Calculated properties

Y$_4$SeS$_5$ (Immm, no. 71) | r2SCAN+rVV10 | nearest neighbours (Y–S) 2.68 Å | nearest neighbours (Y–Se) 2.82 Å
HgCaBaSb$_2$ (Cmc2$_1$, no. 36) | r2SCAN+rVV10 | hole mass (along a) 0.15 m_e | hole mass (along b) 0.38 m_e | hole mass (along c) 0.48 m_e
Pt$_2$Ni$_2$La$_3$Ge$_4$ (Immm, no. 71) | r2SCAN | unscreened plasma energy of free electrons 3.35 eV | least unscreened plasma energy over polarisations 2.59 eV | lowest plasmon 13.32 eV | sunlight absorbed by an opaque piece 49 % | daylight through a 10 nm film 39 % | width of hyperbolic range 0.00 eV
Mn$_2$TlCs$_3$Br$_8$ (P-3m1, no. 164) | HSE06 | sizes of the largest moments within atomic spheres (Mn) 4.37 μB
TiCaTlBr$_6$ (C2/c, no. 15) | r2SCAN+U+rVV10 | magnetisation 0.039 T
Pt$_8$Rh$_2$Cr (C2/m, no. 12) | r2SCAN | elastic constant (C44) 119 GPa | elastic constant (C55) 79.7 GPa | elastic constant (C66) 120 GPa | elastic constant (C15) -15.4 GPa | elastic constant (C25) 0.8 GPa | elastic constant (C35) 14.5 GPa
Al$_7$Au$_4$Sc$_3$ (C2/m, no. 12) | r2SCAN | volume 17.7 Å³/atom
La3Mg2Ag3 (P63/mcm) | r2SCAN | electrons per atom (filled shells, La 5d) 2.5 | band centre from the Fermi level (filled shells, La 5d) -1.43 eV | electrons per atom (filled shells, La 4f) 0.1 | band centre from the Fermi level (filled shells, La 4f) -1.54 eV | electrons per atom (filled shells, Ag 4d) 9.7 | band centre from the Fermi level (filled shells, Ag 4d) -5.22 eV
Ir$_3$ScB$_3$ (P6$_3$/m, no. 176) | r2SCAN | reflectance (450 nm) 53 % | reflectance (550 nm) 48 % | reflectance (633 nm) 46 % | reflectance (650 nm) 47 %
Au$_2$La$_3$O (C2/c, no. 15) | r2SCAN | volume 26.0 Å³/atom
Sr2ZnUS5 (Cmc21) | HSE06 | theoretical least direct gap 2.04 eV
InNaRb$_2$I$_4$ (P2/m, no. 10) | r2SCAN+rVV10 shifted to the HSE06 gap | onset of direct absorption at 1 per μm 3.56 eV | theoretical onset above band gap 0.18 eV | onset of direct absorption at 10 per μm 3.94 eV | direct absorption at 589 nm 0.00 per μm | efficiency of an ideal solar cell 0.5 μm thick by direct absorption 1.0 %
Na$_2$S$_2$O$_6$·2H$_2$O (Pnma, no. 62) | r2SCAN | shear modulus 15.9 GPa | Young's modulus 39.7 GPa | Poisson ratio 0.25 | density 2.22 g/cm³ | hydrostatic bulk modulus 26.1 GPa | universal anisotropy index 0.30; vs expt.: density = 2.189 g/cm³
BaS$_2$ (I4/mcm, no. 140) | r2SCAN+rVV10 | quadrupole coupling size (S) 44.6 MHz | highest NQR line (S) 22.3 MHz
Al$_3$CaSi (I4mm, no. 107) | r2SCAN | mean interband ε2 from 800 to 2500 nm 20
RhKCs$_2$F$_6$ (Fm-3m, no. 225) | r2SCAN | mean Bader basin volume (Cs) 33.7 Å³ | mean Bader basin volume (K) 17.6 Å³ | mean Bader basin volume (Rh) 11.7 Å³ | mean Bader basin volume (F) 14.9 Å³